Calculated properties

Crystal  Space group  Case  Theory  Remark  Result  lab value
tetragonal HfZr4O10  #139  -2.25% biaxial strain in the (001) plane, other dimensions held  DFT (PBEsol)  -  average nearest-neighbor distance 2.155 Å; shortest center-to-vertex distance in the O coordination polyhedron 2.148 Å; maximum first-shell O–neighbour separation r_max 2.161 Å  -
tetragonal CuCa2GaSe4  #121  -  PBEsol+D3(BJ)  -  reciprocal of the direction-averaged inverse hole effective mass 1.825 m0  -
In4Te2SeS  P3m1  -1.5% biaxial strain in the (0001) plane  DFT (r2SCAN)  -  calculated energy band gap 0.82 eV  -
cubic Ag3Sb  #221  -  PET-OMat-S (machine-learned potential)  -  heat of formation 0.01 eV atom⁻¹  Ag3Sb (phase not stated): formation enthalpy = -23 kJ/mol, or -0.0596 eV/atom (298 K)
rhombohedral CdZnO2  #160  +3% uniaxial strain along [0001]  PET-OMat-S (machine-learned potential)  without LO-TO splitting  highest-frequency Γ mode without LO–TO splitting 504 cm^-1  -
rhombohedral PbCdZrTe4  #160  -  LAK  -  electronic DOS in a window of about ±0.2 eV centered on the Fermi energy 0.319 states/eV per atom  -
monoclinic BaZrAl8  #12  -  DFT (r2SCAN)  -  mean atomic volume 20.7 A^3/atom  -
In4PAsSb2  I-4  -  PET-OMat-S (machine-learned potential)  -  elastic constant C44 31.39 GPa  -